C16H14BN6Tl (space group P21, no. 4); r²SCAN+rVV10; electron effective mass: 3.50 m_e
C12H14Cu3N16O6 (space group P-1, no. 2); r²SCAN+rVV10; electron effective mass: 7.60 m_e
Bi1 Mg30 Ni1 O32 (space group Pmmm, no. 47); r²SCAN+U; electron effective mass: 0.60 m_e
As2 In1 Mg1 Rb1 (space group C2/m, no. 12); r²SCAN+rVV10; electron effective mass: 0.17 m_e